Simulation summary

## surface-hydroxylated bixbyite-structured In2O3(111) bearing 3.4 bridge-bonded OH per nm², surface In atom (bonded to 5 O; 1.5 Å below the adsorbate-free surface's top heavy atom) beside the adsorbed product of the step O-GaEt2* + H2O → O-GaEt(OH)* + C2H6 (earlier: GaEt3 binds at O-H and loses Et as C2H6), coverage 0.56 × 10¹⁴ cm⁻²
HSE06 ΔSCF on r2SCAN+rVV10 geometries results
remark: its lab check passed, but had no case like this; its calibration, in a metal, may not carry over; the product may have lower forms
BE(In 3d5/2) relative to E_vac of the surface prior to adsorption (single-line experimental calibration): 448.82 eV